Calculated properties

* gas-phase reaction Mg(EtCp)2 + NH3 → Mg(EtCp)(NH2) + EtCpH: PBE0-D3(BJ) (remark: not checked against measurements; the saddle lies below the separated products; the barrier from the reactants' complex may be much higher) one-step activation enthalpy at 298 K relative to the separated reactants 65.1 kJ/mol, activation entropy ΔS‡ at 298 K and 1 bar, elementary step, referenced to the isolated reactants -142 J/(mol K)
* bimolecular gas-phase abstraction step CH$_3$ + RhCl(CO)$_2$ → CH$_3$Cl + Rh(CO)$_2$: r2SCAN-D4//ωB97X-D3(BJ) (remark: the same calculation in ωB97M-V missed its lab check on activation energies; the saddle lies below the separated products) enthalpy barrier at 298 K with respect to the free reactants on the doublet potential energy surface 27.6 kJ/mol